a-C-Si-H (38 at.% Si and 24 at.% H, balance C, 2.109 g/cc) by r2SCAN+rVV10 (remark: a learned potential made the glass) => vibrational specific heat (harmonic, T = 500 K) 1.17 kJ/(kg K), vibrational specific heat (harmonic, T = 600 K) 1.26 kJ/(kg K)
amorphous hafnium yttrium strontium oxynitride (Y/(Hf+Y+Sr) = 0.12, Sr/(Hf+Y+Sr) = 0.08, N/(N+O) = 0.06) by r2SCAN+rVV10 (remark: a learned potential made the glass) => vibrational specific heat (harmonic, T = 100 K) 0.125 kJ/(kg K), vibrational specific heat (harmonic, T = 150 K) 0.183 kJ/(kg K), vibrational specific heat (harmonic, T = 200 K) 0.227 kJ/(kg K), vibrational specific heat (harmonic, T = 250 K) 0.261 kJ/(kg K), vibrational specific heat (harmonic, T = 300 K) 0.285 kJ/(kg K), vibrational specific heat (harmonic, T = 400 K) 0.315 kJ/(kg K)